Simulation summary

When an In atom (bonded to 5 O at 2.12 to 2.20 Å) in a-InGaZnO4 (defect-free quenched configuration #3) is calculated with r2SCAN with semicore states (remark: such values missed their lab check, which had only other elements; a learned potential made the glass), the quadrupole coupling C_Q of ¹¹⁵In is 241 MHz.

When an In atom (bonded to 5 O; to 6 O without the defect; 2.56 Å from the defect) at an O vacancy (charge +2; the missing O was bonded to 4 In; nearest metals In at 2.3 Å, In at 2.4 Å, In at 2.5 Å, In at 2.6 Å and In at 3.6 Å) in amorphous InGaZnO_x (In/Ga/Zn molar ratio 3/1/1) is calculated with LAK on r2SCAN geometries (remark: such values missed their lab check, which had only other elements; a learned potential made the glass), the quadrupole coupling C_Q of ¹¹⁵In is -217 MHz.

When an In atom (bonded to 6 O and 1 H; to 6 O without the defect; 2.30 Å from the defect) at an O vacancy holding one H (charge -1; as H on metal; the missing O was bonded to 3 In; nearest metals In at 1.7 Å, In at 2.1 Å, In at 2.3 Å, Ga at 3.0 Å and Zn at 3.1 Å) in amorphous In-Ga-Zn oxide (In:Ga:Zn = 4:2:3) is calculated with r2SCAN meta-GGA (remark: such values missed their lab check, which had only other elements; a learned potential made the glass; it may ionize in a larger cell; metals trap two of the electrons, and in HSE06 such forms are almost never as stable as charge +1), the quadrupole coupling C_Q of ¹¹⁵In is -197 MHz and the field-gradient asymmetry η is 0.26.

We ran LAK on r2SCAN geometries on an In atom (bonded to 6 O at 2.09 to 2.55 Å) in amorphous InGaZnO_x (In/Ga/Zn molar ratio 3/1/2) (defect-free quenched configuration #4) (remark: such values missed their lab check, which had only other elements; a learned potential made the glass) and found that its quadrupole coupling C_Q of ¹¹⁵In is 203 MHz.

When an In atom (bonded to 6 O at 2.10 to 2.36 Å) in a-InZnO (In:Zn = 2:1) (defect-free quenched configuration #2) is calculated with r2SCAN with semicore states (remark: such values missed their lab check, which had only other elements; a learned potential made the glass), the quadrupole coupling C_Q of ¹¹⁵In is 234 MHz.

We ran HSE06 on r2SCAN geometries on an In atom (bonded to 5 O and 1 H; to 6 O without the defect; 1.95 Å from the defect) at an O vacancy holding two H (charge 0; as two H on metals; the missing O was bonded to 2 In and 2 Ga; nearest metals Ga at 2.1 Å, In at 2.1 Å, Ga at 2.2 Å, In at 2.5 Å and Ga at 3.3 Å) in amorphous In-Ga oxide (In:Ga = 3:1) (remark: such values missed their lab check, which had only other elements; a learned potential made the glass) and found that its quadrupole coupling C_Q of ¹¹⁵In is -216 MHz.

When an In atom (bonded to 5 O at 2.06 to 2.21 Å) (the 3rd highest in coupling of 3 such) in amorphous InGaZnO_x (In/Ga/Zn molar ratio 10/1/1) (defect-free quenched configuration #1) is calculated with r2SCAN with semicore states (remark: such values missed their lab check, which had only other elements; a learned potential made the glass), the quadrupole coupling C_Q of ¹¹⁵In is -305 MHz.

When an In atom (bonded to 6 O; to 5 O without the defect; 3.94 Å from the defect) at an O vacancy (charge +2; the missing O was bonded to 2 In and 1 Zn; nearest metals In at 1.9 Å, Zn at 2.0 Å, In at 2.2 Å, In at 3.0 Å and In at 3.2 Å) in amorphous In-Zn oxide (In:Zn = 5:1) is calculated with r2SCAN meta-GGA (remark: such values missed their lab check, which had only other elements; a learned potential made the glass; the structure isn't a minimum in HSE06), the quadrupole coupling C_Q of ¹¹⁵In is 193 MHz and the field-gradient asymmetry η is 0.77.